Calculated properties

Crystal	Symmetry	System	Theory	Remark	Result
CsI	Fm-3m	-	PBE+D3(BJ)+SOC	-	hole mass (harmonic mean over directions) 1.049 m_e
BaAg2GeS4	I-42m	+2% isotropic strain within the (001) plane	PBE	-	hole mass (harmonic mean over directions) 0.527 m_e; energy relative to the unstrained cell 4.537 meV/atom; mean in-plane stress, positive in tension 1.484 GPa
CrMoO6	-	two-dimensional structure, -1% equibiaxial in-plane strain	LDA+U	-	hole mass (harmonic mean over directions) 1.004 m_e; energy relative to the unstrained cell 1.949 meV/atom; mean in-plane stress, positive in tension -1.475 N/m
LaScO3	P3m1	-	WC	-	hole mass (harmonic mean over directions) 1.890 m_e
SnAl2GeO6	R3	-1.2% isotropic strain within the (0001) plane	PBEsol	-	hole mass (harmonic mean over directions) 1.500 m_e; energy relative to the unstrained cell 4.306 meV/atom; mean in-plane stress, positive in tension -5.344 GPa
MgSnO2	Imma	-2.4% uniaxial strain along [010]	r2SCAN+D3(BJ)	doubtful	hole mass (harmonic mean over directions) 0.628 m_e
Ta3NbO10	Pmm2	+1.5% biaxial strain in the (001) plane, other dimensions held	PBEsol	-	hole mass (harmonic mean over directions) 1.773 m_e
CaCdS2O8	Amm2	-1.2% uniaxial strain along [100]	LDA	doubtful	hole mass (harmonic mean over directions) 2.916 m_e